Simulation summary

At the r²SCAN level, a Zn atom (bonded to 4 O; 2.38 Å from the defect) at interstitial H (charge +1; as a hydroxyl; nearest metals Ga at 2.4 Å, Zn at 2.4 Å, Zn at 2.6 Å, Zn at 2.9 Å and Zn at 3.2 Å) in a-InGaZnO$_4$ (cooling rate 270 K/ps) (remark: not checked against measurements; a learned potential made the glass; without the cell's charged background, about 0.2 eV higher per unit of positive charge; with the core hole its sign may differ) shows an initial-state Zn 1s binding energy relative to the average for zinc in the defect-free film of 0.23 eV and a Zn 1s BE shift (initial state only, same atom, defective minus pristine) of 0.36 eV.
At the HSE06 level, a cobalt-on-barium substitution in tetragonal BTO (remark: the perfect host is probably unstable at 0 K; less sure for a partly filled d or f shell; a charge may not be stable; the carriers may be the host's own; the host's gap is unsure; this method missed its lab check) shows an ε(3+/+) − E$_v$ of 0.24 eV and an E$_c$ − ε(3+/+) of 3.13 eV.
According to CCSD(T) with measured sublimation enthalpies and rev-vdW-DF2's formation energy of the solid, the reaction Pt(CH3)3Cp(g) + SiH3N(CH3)2(g) → PtSi(s) + CpH(g) + CH3NCH2(g) + 3/2 C2H4(g) + 3 H2(g) has a Δ$_r$H(298 K) of -0.40 eV.
At the TASK level, an O vacancy with added NH near the a-HfO$_2$/a-In$_2$O$_3$ interface (in the amorphous HfO$_2$, 2.0 Å away from interface 1) (remark: one site in one model; shallow levels aren't counted; the passivant doesn't stay bonded at the defect; includes a wider rearrangement of the stack) shows a stable charge state at the VBM of amorphous In$_2$O$_3$ of 4 e and a stable charge state with the Fermi level at the conduction band minimum of a-In$_2$O$_3$ of 0.00 e.
According to DD-r²SCAN, a carbon-on-oxygen substitution in alpha-quartz silica [P3$_2$21] (net spin moment: 1 μB for charge +1, 2 μB for charge 0, metastable defect configuration for charge +1) (remark: one charge is never the lowest (negative U)) has an ε(+/0) − E$_v$ of 2.88 eV and an E$_c$ − ε(+/0) of 7.70 eV.
At the HSE06 level, Al replacing Ga, with added F, close to the interface of the a-SiO$_2$/a-InGaZnO$_4$ heterostructure, model no. 2 (in the amorphous InGaZnO$_4$, 4.1 Å away from interface 1) (remark: one site in one model; includes a wider rearrangement of the stack; this method missed its lab check) shows a thermodynamic charge-state transition energy (+1/-1) measured from the valence band top of amorphous InGaZnO$_4$ of 1.18 eV.
At the PBEsol on r²SCAN geometries level, lithium diffusion by exchange with a vacancy in tetragonal molybdenum disilicide [I4/mmm] (Si-site species + V_Si pair, chemical-potential range cut off by elemental precipitation or spontaneous vacancies, stability against other compounds not imposed) (remark: the same calculation in r2SCAN missed its lab check; may not be converged with the cell's size; diffusion in real samples may be far faster) shows an activation energy for diffusion including vacancy formation in the molybdenum-rich limit of 2.72 eV and an activation energy for diffusion including vacancy formation in the silicon-rich limit of 3.62 eV.
According to LAK ΔSCF on r²SCAN geometries, an O atom (of a hydroxyl; neighbours Ga at 1.85 Å (which has 4 O), Ga at 1.88 Å (4 O); H at 1.028 Å; 1.03 Å from the defect) at interstitial H (charge +1; as a hydroxyl; nearest metals Ga at 2.4 Å, Ga at 2.5 Å, Ga at 2.5 Å, Zn at 2.6 Å and Zn at 2.7 Å) in amorphous Ga-Zn oxide (Ga:Zn = 1:1) (remark: a learned potential made the glass; without the cell's charged background, about 0.2 eV higher per unit of positive charge) has an E$_B$(O 1s) − ⟨E$_B$(O 1s, defect-free film)⟩ of 2.11 eV.
At the r²SCAN level, C on Si's site in beta-Si3N4 [P63/m] (charge 0, Cs symmetry, local vibrational mode: the highest of 3, in a phonon gap) shows a fractional contribution of the defect's carbon atom to the kinetic energy of the mode of 0.45, a KE(N)/KE(mode) for N at 1.54 Å from defect C (maximum over 3 such atoms) of 0.20, a mode kinetic energy fraction on N at 1.53 Å from the defect's C of 0.08, a fraction of the mode's kinetic energy on an N atom 1.54 Å from the defect's C (2nd largest fraction among 3 such atoms) of 0.03, a kinetic energy distribution (KED) fraction for the 3rd most contributing of 3 N atoms located 1.54 Å from the defect C of 0.03 and a vibration angle of the defect's C atom with respect to the c-axis of 89 degrees.
According to transition-state theory with Eckart tunneling on CCSD(T)//ωB97X-D3(BJ), the homogeneous gas-phase protolytic reaction between MoO$_2$I$_2$ and CH$_3$OH producing MoO$_2$(CH$_3$O)I and HI (remark: the same calculation in ωB97M-V missed its lab check on rates; its basis overbinds saddles with such heavy atoms, so the barrier is probably too low) has a log10 of the bimolecular rate constant in cm³/(molecule·s) at 100 °C (high-pressure limit) of -20.3, a log10 of the bimolecular rate constant in cm³/(molecule·s) at 200 °C (high-pressure limit) of -19.1, a log10 of the bimolecular rate constant in cm³/(molecule·s) at 300 °C (high-pressure limit) of -18.2 and a log10 of the bimolecular rate constant in cm³/(molecule·s) at 400 °C (high-pressure limit) of -17.6.
At the LC-ωPBE-D3(BJ)/SMD//B3LYP-D4 level, the aqueous cleavage of the Si-O bond of SiF3-OPO(OH)2 (a cluster model of phosphosilicate glass) by water (helped by H3PO4) (3 additional explicit water molecules, 1 M etchant, associative mechanism) (remark: this method missed its lab check) shows a Gibbs free energy of the product complex relative to the separated reactants at 25 °C of -30.4 kJ mol⁻¹.
According to harmonic transition-state theory on RPBE//rev-vdW-DF2, the reaction Ni(CO)4* → Ni(CO)3* + CO* on Al/Ni-terminated NiAl(110) precovered with 3.2 CH3 per nm² (0.94 nm² cell) (remark: may be too fast, as any rise to the separated fragments isn't counted) has a decadic logarithm of the reactive sticking coefficient at 300 °C in the absence of blocking by the layer of -4.0.
According to PBEsol (partly with r²SCAN force constants) + T-matrix and Boltzmann transport, a zinc-on-gallium substitution in zincblende gallium arsenide [F$\bar{4}$3m] (charge state -1, free-carrier scattering neglected, defect concentration 1 × 10²⁰ cm⁻³) (remark: the same calculation in r2SCAN missed its lab check on dopants that give free carriers; the change in the bonds probably reaches beyond the atoms calculated) has an average phonon-defect scattering rate at 0.5 THz due to the mass difference only of 5.3e-05 ns⁻¹, an average phonon-defect scattering rate at 1 THz due to the mass difference only of 0.0011 ns⁻¹, an average phonon-defect scattering rate at 1.5 THz due to the mass difference only of 0.011 ns⁻¹, an average phonon-defect scattering rate at 2 THz due to the mass difference only of 0.092 ns⁻¹, an average phonon-defect scattering rate at 3 THz due to the mass difference only of 0.20 ns⁻¹ and an average phonon-defect scattering rate at 4 THz due to the mass difference only of 0.033 ns⁻¹.
According to CCSD(T)//ωB97X-D3(BJ), dissociative electron capture by gaseous CH$_2$Br to give CHBr + H⁻ (remark: not checked against measurements; a ground state's spin is unsure; spin-contaminated) has a thermodynamic threshold energy at 0 K of 3.63 eV.
At the binary-encounter-Bethe (BEB) theory on Hartree-Fock orbitals with an ωB97M-V threshold level, gaseous Mo(NtBu) (name: (tert-butylimido)molybdenum) (remark: not checked against measurements; Hartree-Fock's electronic state may differ from DFT's; a ground state's spin is unsure) shows a total electron impact ionisation cross-section at 50 eV of 16.5 Å², a total electron impact ionisation cross-section at 70 eV of 17.2 Å², a total electron impact ionisation cross-section at 100 eV of 16.6 Å², a total electron impact ionisation cross-section at 200 eV of 13.1 Å², a total electron impact ionisation cross-section at 500 eV of 7.71 Å² and a total electron impact ionisation cross-section at 1000 eV of 4.68 Å².
According to HISS, a nickel-on-hafnium substitution in monoclinic hafnia (spin magnetic moments of 1 and 2 μB in charge states -1 and -2, respectively) (remark: the spin is unsure; such values missed their lab check) has a full width at half maximum of the emission band at 0 K for electron capture at charge -1 of 0.65 eV.
At the harmonic transition-state theory on optB88-vdW//rev-vdW-DF2 level, the reaction Ti(N(CH3)2)Cl2* → Ti(N(CH3)2)Cl* + Cl* on Si-terminated C54-TiSi2(111) (remark: the same calculation in rev-vdW-DF2 missed its lab check on barriers) shows a log₁₀ of the forward rate constant k$_f$ (s⁻¹) at 200 °C of 7.1, a log₁₀ of the forward rate constant k$_f$ (s⁻¹) at 300 °C of 8.0, a log₁₀ of the forward rate constant k$_f$ (s⁻¹) at 400 °C of 8.6 and a 300 °C reverse rate constant per site at unit coverages, log10(k/s⁻¹) of 11.1.
At the r²SCAN+rVV10//rev-vdW-DF2 level, the reaction NH2NH* → NHNH* + H* on Ru(0001) precovered with 11.8 O per nm² (1.02 nm² cell) (remark: not checked against measurements) shows a reaction energy E$_{rxn}$, non-interacting separate adsorbates of 1.05 eV.
According to transition-state theory on optB88-vdW//r²SCAN+rVV10, the reaction Mo(NtBu)2(NMe2)2 → Mo(NtBu)2(NMe2)* + NMe2* (Mo(NtBu)2(NMe2)2 = bis(tert-butylimido)bis(dimethylamido)molybdenum) at a full inhibitor layer of butanal (bound by butanal → C4H7O* + ½ H2; 4.0 per nm²), less one molecule per cell, on bare W(110) (1.48 nm² cell, gas at 10 Pa) (remark: not checked against measurements; the inhibitors move aside, over an unknown barrier; the product can fall back, so it assumes a further step that takes 1 s; with estimated vibrations) has a lg(r$_{net}$ / s⁻¹) per site, competing pathways excluded, T = 150 °C of -13.7, a lg(r$_{net}$ / s⁻¹) per site, competing pathways excluded, T = 250 °C of -12.6 and a lg(r$_{net}$ / s⁻¹) per site, competing pathways excluded, T = 350 °C of -13.5.
At the GGA-PBEsol level, Pt_4/c-TaN(100) (clean surface, distorted cubic substrate) (most favorable adsorption geometry found, cluster unreacted with the surface) (remark: the same calculation in r2SCAN+rVV10 missed its lab check; rests on an intact structure that is metastable against reacting with the surface; a soft, vacancy-free slab, unlike the real crystal) shows an energy gain per atom on clustering of isolated adatoms (positive if clustering is favorable) of 0.60 eV, an adatom detachment energy (one atom, final state an isolated adatom) of 0.76 eV, an energy per metal atom referenced to the bulk phase of the metal of 0.66 eV and a fragmentation energy into adsorbed clusters of 2 and 2 atoms of 1.19 eV.
At the PBEsol on rescaled r²SCAN geometries level, an isolated [100] wire in vacuum, 0.95 nm in diameter, of cubic AlPt [P2$_1$3] (periodic Al$_{12}$Pt$_{12}$ cell of 24 atoms, current parallel to the wire, at 300 K) (remark: not checked against measurements; very sensitive to the Fermi level) shows a ballistic quantum conductance at ΔE$_F$ = -0.2 eV of 3.49 G₀, a ballistic quantum conductance at ΔE$_F$ = -0.1 eV of 1.85 G₀, a ballistic quantum conductance at ΔE$_F$ = +0.1 eV of 4.88 G₀ and a ballistic quantum conductance at ΔE$_F$ = +0.2 eV of 3.02 G₀.
According to r²SCAN+rVV10, wz-Al$_{0.75}$Sc$_{0.25}$N with a cation-site La concentration of 16.7% (film orientation (0001), -2% biaxial strain, Al$_{28}$Sc$_{12}$La$_8$N$_{48}$ simulation cell, one quasi-random structure) (remark: not checked against measurements) has a basal-plane static dielectric constant at fixed strain of 12.85 and a static dielectric tensor component ε$_{33}$ at fixed strain of 15.38.
At the harmonic transition-state theory on RPBE//rev-vdW-DF2 level, the reaction Mo(CH3)Br3* → MoBr3* + CH3* on Mo(110) (remark: the path may rise further; only an estimate, as no saddle converged; a reactant or product has no intact minimum; further bonds break past the saddle) shows a log₁₀ of the forward rate constant k$_f$ (s⁻¹) at 200 °C of 11.3, a log₁₀ of the forward rate constant k$_f$ (s⁻¹) at 300 °C of 11.5 and a log₁₀ of the forward rate constant k$_f$ (s⁻¹) at 400 °C of 11.7.
At the HSE06 level, a hafnium-on-yttrium substitution in trigonal yttrium oxyfluoride (μ$_i$ = μ$_i$(pure element) for every species) (remark: a hybrid suits this metal reservoir poorly; not checked against measurements) shows a formation energy with the Fermi level at midgap of 0.53 eV, a preferred defect charge q with the electron chemical potential at mid-gap of 1 e, a defect formation energy ΔH$_D$,q (q = +1, E$_F$ = E$_V$) of -2.79 eV, a defect formation energy ΔH$_D$,q (q = 0, E$_F$ = E$_V$) of 3.07 eV and a defect formation energy ΔH$_D$,q (q = -1, E$_F$ = E$_V$) of 9.15 eV.